Simulation summary

Q: What does SOGGA11 give for O12Sb6Te (R-3)?
A: The CBM effective mass is 2.03 m0.

Task: estimate the PBEsol result for the (100) surface of AgCo2NiF8 (Cmmm) (9.9 Å film) (remark: not the ground state).
Answer: largest local spin magnetic moment μ_spin 2.795 μ_B

Task: estimate the PBEsol result for EuFSbZn (P4/nmm).
Answer: transverse acoustic velocity v_T in polycrystalline form 1.671 km s⁻¹ and Θ_D (elastic) 204.4 K

Task: estimate the PBEsol result for a (010) slab of BaInPt2Sn (P21/m) (7.0 Å film).
Answer: work function φ 3.51 eV

Task: estimate the r2SCAN result for a neutral N vacancy (site 1 of 3) in Hf6CN5 (R-3) (48-atom cell).
Answer: N(E) within ~0.4 eV of E_F 0.217 states/eV per atom

Task: estimate the PBEsol result for a (010) slab of Ca3Ga2Ge2 (Immm) (6.7 Å film).
Answer: work function φ 3.53 eV

Q: What does r2SCAN give for a (100) slab of In2Se5 (I4/m) (10.9 Å film)?
A: The ionization potential is 6.16 eV.

Q: What does r2SCAN give for Al-site Ta (13-fold site) in Al2Fe3Si3 (P-1) (1 in 8) (remark: doubtful)?
A: The energy of substitution is 1.42 eV.

Task: estimate the LDA result for Ni-site Fe in CuIrNi2Sc4 (R-3m) (12.5% Fe).
Answer: N(E) within ~0.4 eV of E_F 0.623 states/eV per atom

Task: estimate the HSE06 result for the (110) surface of Cu2HgGeS2Te2 (Fmm2) (5.8 Å film).
Answer: ionization potential 6.21 eV

Q: What does vdW-DF3-opt1 give for a (11-20) slab of BaCu2Ni (R-3m) (4.2 Å film)?
A: The N(E) within ~0.2 eV of E_F is 0.701 states/eV per atom.

Task: estimate the r2SCAN result for the (100) surface of RbCl3 (P-1) (11.0 Å film).
Answer: ionization potential 7.16 eV

Q: What does GW (G₀W₀@r²SCAN) give for As-site Se in As2K2Si (Ibam) (1 in 12)?
A: The calculated highest occupied to lowest unoccupied eigenvalue gap is 1.100 eV.

Task: estimate the r2SCAN result for a (010) slab of S3TiV (P21/m) (9.7 Å film).
Answer: mean nearest-neighbour distance 2.288 Å, film thickness (nucleus to nucleus) 9.225 Å and separation of the closest pair of atoms 2.173 Å

Q: What does HSE03 give for BrTeY (Pmmn)?
A: The calculated E_g is 1.87 eV.

Task: estimate the SOGGA result for FMnRaSb (P4/nmm) (remark: not the ground state).
Answer: N(E) within ~0.2 eV of E_F 0.544 states/eV per atom, spin polarization P close to the Fermi level -5.79 % and largest local spin magnetic moment μ_spin 3.542 μ_B